Computed values

Calculations on F on O's site in amorphous In-Ga oxide (In:Ga = 1:5) (at an O site originally bonded to Ga at 1.84 Å, Ga at 1.90 Å, Ga at 1.98 Å) with HSE06 (relaxed in HSE06) (remark: a learned potential made the glass; not checked against measurements; one site in one model) yield a Fermi level, counted upwards from the conduction band minimum, at which the ion takes two electrons and parts into a neutral O vacancy and a distant ion (charge +1) of 0.44 eV.
Calculations on substitutional F at the O site in amorphous InGaZnO4 (at an O site originally bonded to Ga at 2.02 Å, In at 2.11 Å, In at 2.16 Å, In at 2.29 Å) with HSE (remark: a learned potential made the glass; not checked against measurements; one site in one model) yield a Fermi level, counted upwards from the conduction band minimum, at which the ion takes two electrons and parts into a neutral O vacancy and a distant ion (charge +1) of 0.64 eV.
With HSE, we obtain for Cl on O's site in amorphous In-Ga-Zn oxide (In:Ga:Zn = 2:1:1) (at an O site originally bonded to Zn at 1.94 Å, In at 2.12 Å, In at 2.14 Å, In at 2.19 Å) (remark: a learned potential made the glass; not checked against measurements; one site in one model; includes a lasting rearrangement of the glass) a Fermi level, counted upwards from the conduction band minimum, at which the ion takes two electrons and parts into a neutral O vacancy and a distant ion (charge +1) of 0.61 eV.
With HISS, we obtain for the F_O defect in a-In-Ga-Zn-O with a cation ratio of In:Ga:Zn = 1:1:4 (at an O site originally bonded to Zn at 1.87 Å, Zn at 1.92 Å, Zn at 1.93 Å, In at 2.24 Å) (remark: a learned potential made the glass; not checked against measurements; one site in one model) a Fermi level, counted upwards from the conduction band minimum, at which the ion takes two electrons and parts into a neutral O vacancy and a distant ion (charge +1) of -0.09 eV.